DFT results

compound, functional, result
cubic platinum(111) grown on cubic beryllium selenide (111)A, r2SCAN+rVV10, shortest interatomic distance across the interface 2.31 Å
cubic yttrium dihydride (111) grown on trigonal magnesium chloride (0001), r2SCAN+rVV10, shortest interatomic distance across the interface 3.11 Å; interface dipole (ID) 0.796 eV
tetragonal diplatinum silicide (101) grown on trigonal erbium oxyselenide (01-11), r2SCAN+rVV10, shortest interatomic distance across the interface 2.33 Å; interface dipole (ID) 1.15 eV
tetragonal V₃B₂(201) grown on orthorhombic calcium stannate (001), r2SCAN+rVV10, shortest interatomic distance across the interface 1.94 Å; interface dipole (ID) 0.945 eV
Im-3m Mo(100) on Cm B4C(010), r2SCAN+rVV10, shortest interatomic distance across the interface 2.12 Å; interface dipole (ID) -0.918 eV
Pnnm Pd2B(101) on Fd-3m ZnGa2O4(111), r2SCAN+rVV10, shortest interatomic distance across the interface 2.15 Å; interface dipole (ID) 1.26 eV
hexagonal samarium(0001) grown on 4H silicon carbide (0001)A, r2SCAN+rVV10, shortest interatomic distance across the interface 2.37 Å; interface dipole (ID) -0.322 eV
R3m NiS(11-20) on P-3m1 MgCl2(0001), r2SCAN+rVV10, shortest interatomic distance across the interface 3.28 Å; interface dipole (ID) 0.112 eV